lanthanum yttrium niobium oxide (LaYNb2O8) [C2] | PBEsol | hole mass (harmonic mean over directions): 1.788 m_e | shear modulus (Hill average): 59.85 GPa | Young's modulus (Hill average): 157.3 GPa | highest zone-centre vibration of the computed cell: 791.8 cm⁻¹ | energy of mixing from LaNbO4 and YNbO4 in the C2/c structure: 11.54 meV/atom | Poisson's ratio (Hill average): 0.314
tetradymite-type Sb2SeTe2 [R-3m], sheet, 3 layers | PBE+D3(BJ) (remark: doubtful: the gap is so narrow that the bands may be inverted) | hole mass (harmonic mean over directions): 1.600 m_e
silver niobium vanadium oxide (Ag6NbVO8) [C2] | PBEsol | hole mass (harmonic mean over directions): 1.303 m_e | energy of mixing from Ag3VO4 and Ag3NbO4 in the C2/c structure: 0.835 meV/atom
magnesium mercury zinc sulfide (Mg3HgZn4S8) [R3m] | PBEsol | hole mass (harmonic mean over directions): 0.465 m_e | energy of mixing from HgZnS2 and MgZnS2 in the R3m structure: -1.161 meV/atom
CsKNaAlH6 [F-43m] | PBEsol | hole mass (harmonic mean over directions): 0.956 m_e | shear modulus (Hill average): 20.74 GPa | Young's modulus (Hill average): 49.78 GPa | highest zone-centre vibration of the computed cell: 1466 cm⁻¹ | energy of mixing from Cs2NaAlH6 and K2NaAlH6 in the Fm-3m structure: 8.526 meV/atom | Poisson's ratio (Hill average): 0.200
Ba3Zn3AsPTeO14 [P3] | PBE | hole mass (harmonic mean over directions): 3.735 m_e | energy of mixing from Ba3Zn3P2TeO14 and Ba3Zn3As2TeO14 in the P321 structure: 0.939 meV/atom
cubic perovskite KZnF3 [Pm-3m] | PBE (remark: doubtful) | hole mass (harmonic mean over directions): 1.146 m_e
Pb2CdAs2 [Cmc21] | PBE | hole mass (harmonic mean over directions): 0.258 m_e | shear modulus (Hill average): 12.81 GPa | Young's modulus (Hill average): 34.35 GPa | Poisson's ratio (Hill average): 0.341 | longitudinal speed of sound in a polycrystal: 2.599 km/s
lanthanum yttrium aluminum oxide (LaYAl2O6) [I-42m] | PBEsol | hole mass (harmonic mean over directions): 1.054 m_e
Al5InP3As3 [P1] | PBEsol | hole mass (harmonic mean over directions): 0.255 m_e
SrCaScVO6 [I-4] | PBEsol (remark: doubtful) | hole mass (harmonic mean over directions): 1.361 m_e
Sc2GeSiO7 [Cm] | r²SCAN (remark: doubtful) | hole mass (harmonic mean over directions): 3.123 m_e
ordered Sn2.5Ge0.5N4 [Pm] | MS2 (remark: doubtful) | hole mass (harmonic mean over directions): 2.162 m_e
WSSe [R3m], sheet, 2 layers | RPBE | hole mass (harmonic mean over directions): 1.003 m_e
CdMg2HgSTe3 [Pmm2] | PBE | hole mass (harmonic mean over directions): 0.241 m_e | shear modulus (Hill average): 13.62 GPa | Young's modulus (Hill average): 36.34 GPa | highest zone-centre vibration of the computed cell: 327.0 cm⁻¹ | energy of mixing from CdHg3STe3 and CdMg3STe3 in the Pmm2 structure: 19.69 meV/atom | Poisson's ratio (Hill average): 0.335
MgGeN2 [R3m] | PBEsol (remark: doubtful: the gap is so narrow that the bands may be inverted) | hole mass (harmonic mean over directions): 0.284 m_e